rVV10 predicts that P substituting for Se in Zr3S4Se2 [P-3m1] (1 in 14) has a substitution energy E_sub of 1.95 eV.
r²SCAN gives the (001) surface of MgZn2 [C2/c] (4.8 Å film) a surface formation energy of 0.59 J/m².
HSE06 gives monoclinic Sc₆GeTe₄S [C2/m] a calculated bandgap of 0.00 eV.
r²SCAN gives the (101̄0) surface plane of hexagonal WCoGe [P6̄2m] (film thickness 15.6 Å) a net magnetic moment μ of 0.53 μB per atom.
AM05 predicts that Ti at the Y position (site 1 of 3) in triclinic Y₆NiI₁₀ [P1̄] (1 out of 12) has a total magnetization of the cell of 1 μB and a largest local spin magnetic moment μ_spin of 0.974 μB.
r²SCAN gives neutral antisite Ni on the Ti sublattice in tetragonal Ti₂Ni₉Zn [P4/mmm] (supercell of 48 atoms) a DOS near E_F (about ±0.4 eV) of 0.685 states/eV per atom, a spin polarization near E_F of -49.97 %, a total magnetization of the cell of 8.287 μB and a largest local spin magnetic moment μ_spin of 0.939 μB.
r²SCAN gives the (110) surface plane of monoclinic ordered Ta₀.₆Nb₀.₄W [P2/m] (film thickness 4.7 Å) a calculated bandgap of 0.00 eV.
r²SCAN gives neutral antisite Pd on the Ge sublattice (next to 4 Pd and 5 Pt) in orthorhombic PdPt₃Ge₂ [Pmc2₁] (supercell of 24 atoms) a DOS near E_F (about ±0.4 eV) of 0.408 states/eV per atom.
r²SCAN gives Ge at the Al position in tau-MnAl (1 out of 16) a cell parameter a of 2.702 angstrom, a length of lattice vector c of 3.685 angstrom and an average bond length at the dopant site (12 nearest neighbors) of 2.671 angstrom.
MN15-L predicts that Ti2AlC MAX phase [P63/mmc] has a DOS near E_F (about ±0.4 eV) of 0.350 states/eV per atom.
HSE06 gives the (001) surface plane of monoclinic Sc₅Co₂ [C2/c] (film thickness 15.8 Å) (remark: doubtful: it includes the strain energy of another functional's geometry) a surface formation energy of 1.39 J/m².
r²SCAN gives the (100) surface plane of tetragonal RbLi₂F₃ [I4/mmm] (film thickness 7.7 Å) a CBM depth below vacuum of 0.51 eV.
SG4 gives neutral antisite Zn on the Ti sublattice (14-fold site) in orthorhombic Ti₄ZnN₂ [Cmcm] (42-atom cell, chemical potentials of the pure elements) (remark: doubtful: it includes the strain energy of another functional's geometry) a formation energy of 2.08 eV.
PBEsol predicts that orthorhombic Fe₃PtNi₄ [Pmmm] has a cell parameter a of 2.556 angstrom, a lattice parameter b of 5.042 angstrom and a length of lattice vector c of 7.103 angstrom.
HSE06 predicts that the (001) surface of LaPdSn [Pnma] (11.9 Å film) (remark: doubtful: it includes the strain energy of another functional's geometry) has a surface formation energy of 1.23 J/m².
optB88-vdW gives monoclinic Ag₅Al₇ [Pm] a DOS near E_F (about ±0.4 eV) of 0.300 states/eV per atom.